Calculated properties

The etch step (*NH)2(*O)SiF + HF(g) + HF(g) → (*NH)(*O)SiF2···*NH2 + HF(g) (HF adding across the Si-N back bond, with a second HF as the proton's relay; NH in place of two of the site's O neighbours) on α-cristobalite SiO$_{2}$(101) with 4.9 ≡Si-OH per nm² (one OH per surface Si bearing it) (cell area 1.63 nm²) was studied in HSE06-D3(BJ)//r2SCAN+rVV10 (remark: not checked against measurements), where its total binding energy of the two co-adsorbed molecules before reaction (negative if bound) equals -0.98 eV, its energy change of reaction, separated reactants to products after desorption equals -0.28 eV, its energy of reaction at the most favorable site found, from isolated reactants to desorbed products equals -0.43 eV and its E(adsorbed products) − E(separated reactants) equals -0.89 eV.